Calculated properties

amorphous InGaZnO4, Zn atom (neighbours O at 1.89, 2.06, 2.07, 2.07 and 2.31 Å; nearest metal In at 2.98 Å; 3.09 Å from the defect) at interstitial H (charge +1; as a hydroxyl; nearest metals Zn at 2.3 Å, In at 2.5 Å, Zn at 2.6 Å, Ga at 2.6 Å and Zn at 2.8 Å) by LAK ΔSCF on r2SCAN geometries (remark: not checked against measurements; a learned potential made the glass; without the cell's charged background, about 0.2 eV higher per unit of positive charge) => Zn 2p XPS binding energy shift vs. the mean over Zn atoms in the defect-free film 0.46 eV